Within PBEsol (partly with r²SCAN force constants) + T-matrix and Boltzmann transport, a H-for-As substitution in GaAs (charge -2, H relaxed off the site, like an interstitial beside a vacancy, no free-carrier scattering, 1e20 defects/cm³) (remark: the same calculation in r2SCAN missed its lab check on dopants that give free carriers; the defect's scattering is probably a little low; may not be converged in the phonon mesh; from a small supercell, whose images affect the defect strongly; rough, as an atom is too loosely held to be harmonic; rough, as it relaxed to another structure than r2SCAN's; that move may be an artifact of one k-point; rough, as its distortion may be an artifact of one k-point) is found to have a reduction in lattice thermal conductivity at 300 K of 73 % and an additional thermal resistivity at 300 K of 74 m K/kW.
Within r2SCAN meta-GGA, the 10 O atoms (those within 4 Å of the defect) at an O vacancy holding one H (charge +1; as H on metal; the missing O was bonded to 2 In and 1 Ga; nearest metals Ga at 1.7 Å, In at 2.0 Å, In at 2.4 Å, Ga at 3.3 Å and Zn at 3.8 Å) in amorphous InGaZnO4 of low density (4.75 g/cm³) (remark: not checked against measurements; a learned potential made the glass; without the cell's charged background, about 0.2 eV higher per unit of positive charge) is found to have an average initial-state O 1s core-level binding energy shift relative to the same atoms in the defect-free structure of 0.36 eV.
Within r2SCAN meta-GGA, a Fe-for-Si substitution in CoSi (space group P2_13) is found to have a relaxation volume in a 216-site supercell of 3.1 Å^3, a separation between the defect atom and its nearest Co neighbour of 2.38 Å, a QTAIM charge of the Fe defect atom of 0.52 e and an on-site magnetic moment of the Fe point defect, component along the net moment of the supercell of 3.03 μB.
Within r²SCAN+rVV10, the band of the scissor of SiH2 bonded to Cl and Sn (one mode per cell) at the reacting site after the step SiH2Cl2(g) → SiH2Cl* + Cl* (at the two atoms of one dimer (bare Si and bare Sn)) on H/Si(001)-(2×1) (fully covered apart from the reacting sites) (2.4 nm² cell) (remark: the product may have lower forms) is found to have a harmonic wavenumber of 929 cm^-1 and a vibrational wavenumber in the harmonic approximation with hydrogen exchanged for deuterium of 672 cm^-1.
B2 MgAu (space group Pm-3m) (r2SCAN structure) was studied in r2SCAN meta-GGA, where its mean Fermi velocity vF equals 14.5 ×10⁵ m/s.
Within DD-PBE0 on r²SCAN+rVV10 geometries, Al-doped rutile TiO2 with 1 Al replacing Ti and 1 interstitial H per 8 formula units (lowest arrangement found, stress-free, space group P1) (remark: not checked against measurements) is found to have a calculated bandgap energy of 3.49 eV.
Within r2SCAN meta-GGA, a Zn atom (bonded to 4 O; 2.60 Å from the defect) at interstitial H (charge +1; as a hydroxyl; nearest metals Zn at 2.6 Å, Zn at 2.7 Å, Zn at 2.8 Å, Zn at 3.0 Å and Zn at 3.0 Å) in non-crystalline Ga-Zn oxide of metal composition Ga:Zn = 1:5 (remark: not checked against measurements; a learned potential made the glass; includes a lasting rearrangement of the glass; without the cell's charged background, about 0.2 eV higher per unit of positive charge; with the core hole its sign may differ) is found to have an initial-state zinc 1s core-electron binding energy minus its mean value in the film without defects of 0.78 eV and an initial-state chemical shift of the Zn 1s XPS binding energy from the same atom's defect-free value of -0.02 eV.
Within r²SCAN+rVV10, NiAl (110) surface, bare before adsorption, with 13.0 × 10¹⁴ N atoms/cm² adsorbed (0.92 nm² cell) (remark: a rebuilt layer, which a real surface needn't reach; from a provisional projection) is found to have an ICOHP before modification, averaged over the intact back bonds between Al and lifted surface Ni bound to 2 added N of -1.63 eV and a ⟨ICOHP⟩ of intact Ni–Al back bonds after modification (lifted surface Ni carrying 2 added N) of -1.12 eV.
Within ωB97X-D3(BJ), the gas-phase adduct of Pt(CH2CHCH2)2 with HCOOH preceding protonolysis to Pt(CH2CHCH2)(HCOO) and CH3CHCH2 (singlet) is found to have a relative entropy at 298 K and 1 bar (vs. separated reactants) of -138.1 J/(mol K) and a net Hirshfeld charge on the first reactant moiety of 0.07 e.
Within r²SCAN molecular dynamics, the recoil ejection of OH from the surface of amorphous SiO2 surface with a free OH density of 1.4 nm⁻² (kick along the outward normal to the group OH as a whole, which has 1 O-Si bond to the surface and whose O lies 0.11 Å below the highest atom, 1.45 nm² cell at 0 K, one trajectory after a recoil of 8.042 eV) (remark: a learned potential made the glass) is found to have an attractive force drawing OH back to the surface after 5.78 fs of 3.86 eV/Å, an attractive force drawing OH back to the surface after 12.34 fs of 3.97 eV/Å, an attractive force drawing OH back to the surface after 20.22 fs of 3.36 eV/Å, an attractive force drawing OH back to the surface after 29.21 fs of 2.15 eV/Å, an attractive force drawing OH back to the surface after 44.21 fs of 1.14 eV/Å and an attractive force drawing OH back to the surface after 65.21 fs of 0.56 eV/Å.
the reaction AlCpI2* → AlI2* + (Cp)* on Al-terminated θ-CuAl2(001) was studied in r²SCAN+rVV10//rev-vdW-DF2 (remark: the same calculation in rev-vdW-DF2 missed its lab check; an adsorbate has partly split), where its activation energy from the adsorbed reactant equals 0.53 eV.
An O atom (bonded to 1 In and 2 Ga at 1.84 to 2.21 Å) in non-crystalline In-Ga oxide of metal composition In:Ga = 1:2 (defect-free, quenched sample 2) was studied in HSE06 on r²SCAN geometries (remark: such values missed their lab check; a learned potential made the glass), where its ¹⁷O quadrupolar coupling constant C_Q equals -2.97 MHz.